First-principles data

## WSTe, ultrathin sheet, -1% equibiaxial in-plane strain
Stillinger-Weber (force field) results
strain energy per atom: 2.397 meV atom⁻¹
mean in-plane stress (σ_xx + σ_yy)/2 (negative in compression): -1.214 N/m